Q: What does HSE give for aluminum-site molybdenum in Al7BN8 (Cm) (ordered-alloy cell, site 4b, N coordination number 4, mean interatomic distance to these N atoms 1.90 Å)?
A: The nearest-neighbour Mo–N distance, charge state 0 is 1.99 angstrom, the molybdenum displacement from the lattice site in the 0 charge state is 0.22 angstrom, the nearest-neighbour Mo–N distance, charge state -1 is 2.03 angstrom, the molybdenum displacement from the lattice site in the -1 charge state is 0.29 angstrom, the nearest-neighbour Mo–N distance, charge state -2 is 2.09 angstrom and the molybdenum displacement from the lattice site in the -2 charge state is 0.33 angstrom.